{"compound": "cubic diamond (C)", "system": "S–vacancy pair, in its lowest form at each charge", "method": "r2SCAN", "double acceptor level (-/2-) above Ev [eV]": 4.02, "rate of change with pressure of ET − EV for the (-1/-2) level [meV/GPa]": 10, "pressure coefficient of the (-1/-2) transition level relative to the conduction band, as depth below the CBM [meV/GPa]": -5}